Calculated properties

| Compound | Case | Theory | Remark | Result |
|---|---|---|---|---|
| gaseous SiF3(NEt2) | - | PBE0-D3(BJ) | - | dipole moment μ 3.11 D; ε_HOMO -7.19 eV; computed energy difference between the LUMO and the HOMO 6.89 eV; zero-point vibrational energy (ZPVE) 392.7 kJ/mol; standard entropy S° at 298 K 440 J/(mol K); calculated harmonic wavenumber of the strongest IR absorption band 982 cm-1 |
| trimethylsilylated α-cristobalite SiO2(101) (2.4 OSiMe3/nm², 2.4 OH/nm²) | surface C atom (bonded to 3 H, and to N of the adsorbate; 1.6 Å below the adsorbate-free surface's top heavy atom) beside reacted NF3 (split into CH3F2N (with CH3 from the slab, with no bond to the surface) and F (on Si)), coverage 0.61 per nm² | r2SCAN on r2SCAN+rVV10 geometries | one of several forms of this termination; other products may be lower | ground-state Bader charge of C 0.27 e; Bader charge on C in the core-hole state, including the charge of the hole -0.80 e |
| MoSSe on MoSe2 (bilayer, AbA BcB, Se-Mo-S bottom to top) | sites lettered from the bottom, anions in capitals, strained to a common lattice | DFT-LDA | not checked against measurements | distance from the top atomic plane of the lower layer to the bottom atomic plane of the upper layer 3.074 angstrom; ΔV (top vacuum − bottom vacuum) -775.1 mV; interlayer C-mode frequency (rigid-layer approximation) 20.4 cm-1; interlayer breathing frequency ωLB in the rigid-layer model 31.1 cm-1 |
| amorphous InGaZnO4 with a low mass density of 5.53 g cm⁻³ | O atom (bonded to 2 In and 1 Ga; to 3 In and 1 Ga without the defect; 3.55 Å from the defect) at interstitial H (charge -1; as a hydroxyl; nearest metals Zn at 2.5 Å, Ga at 2.6 Å, In at 2.7 Å, Zn at 2.8 Å and Ga at 3.0 Å) | LAK on r2SCAN geometries | such values missed their lab check; a learned potential made the glass; the structure isn't a minimum in HSE06; metals trap two of the electrons, and in HSE06 such forms are almost never as stable as charge +1; includes a lasting rearrangement of the glass | NQCC C_Q for ¹⁷O -2.99 MHz |
| MoOCl4 + SiH(CH3)3 → MoH(O)Cl3 + SiCl(CH3)3 (gas-phase ligand exchange) | - | ωB97M-V//ωB97X-D3(BJ) | - | Eckart tunnelling factor κ at 100 °C for the highest TS 1; Eckart tunnelling factor κ at 200 °C for the highest TS 1; Eckart tunnelling factor κ at 300 °C for the highest TS 1; Eckart tunnelling factor κ at 400 °C for the highest TS 1 |
| amorphous In-Ga-Zn oxide (In:Ga:Zn = 4:2:3) | O atom (bonded to 2 In and 1 Ga; 2.53 Å from the defect) at an O vacancy holding one H (charge -1; as H on metal; the missing O was bonded to 1 In, 1 Ga and 1 Zn; nearest metals Zn at 1.8 Å, In at 1.8 Å, In at 2.8 Å, In at 2.9 Å and Ga at 3.1 Å) | r2SCAN meta-GGA | such values missed their lab check; a learned potential made the glass; metals trap two of the electrons, and in HSE06 such forms are almost never as stable as charge +1 | NQCC C_Q for ¹⁷O 4.77 MHz; quadrupolar asymmetry 0.50 |
| amorphous In-Ga-Zn oxide (In:Ga:Zn = 1:3:2) | O atom (bonded to 1 In and 3 Zn; 3.44 Å from the defect) at interstitial H (charge -1; as H on metal; nearest metals Ga at 1.6 Å, Zn at 2.0 Å, Ga at 2.6 Å, Ga at 2.9 Å and Ga at 3.0 Å) | HSE06 on r2SCAN geometries | such values missed their lab check; a learned potential made the glass; usually not the lowest form at this charge | NQCC C_Q for ¹⁷O -3.25 MHz |
| gas-phase reaction Si(CH3)3(OCH3) + Si(O)(OSiH3)3 → Si(CH3)3(OCH2) + Si(OH)(OSiH3)3 | second reactant: a molecular model of a non-bridging oxygen, which is an Si-O radical; surface modeled: silica | r2SCAN-D4//ωB97X-D3(BJ) | not checked against measurements | ΔHr(T = 298 K) -110.8 kJ/mol |
| gaseous Hf(MeCp)2(OMe) | name: methoxobis(methylcyclopentadienyl)hafnium | ωB97X-D3(BJ) | - | Hirshfeld atomic charge of Hf 0.43 e; least positive Hirshfeld charge on one methylcyclopentadienyl ligand -0.10 e; most positive Hirshfeld charge on one methylcyclopentadienyl ligand -0.08 e; charge on the MeO ligand from Hirshfeld population analysis -0.25 e; Hirshfeld spin density on Hf 0.72; lowest Hirshfeld spin population on one methylcyclopentadienyl ligand 0.13 |
| gas-phase reaction HCOOH → H2O + CO | - | CCSD(T)//PBE0-D3(BJ) | the same calculation in ωB97M-V missed its lab check on main-group barriers | ΔH‡(298 K), single step 279.4 kJ/mol |
| OH-terminated α-Al2O3(0001) with 15.3 bridging OH nm⁻² | band of the symmetric C-H stretch of CH3 bonded to O (3 modes per cell) at the reacting site after the step O-H* + Hf(OMe)4 → O-Hf(OMe)3* + MeOH, 1.4 nm² cell | rev-vdW-DF2 | not checked against measurements; the product may have lower forms | infrared band strength per cell for out-of-plane polarisation 64 km/mol |
| pair of identically oriented GaS monolayers stacked as AbbA BccB | sites lettered from the bottom, anions in capitals | HSE06 on r2SCAN+rVV10 geometries | not checked against measurements | computed E_gap 2.86 eV |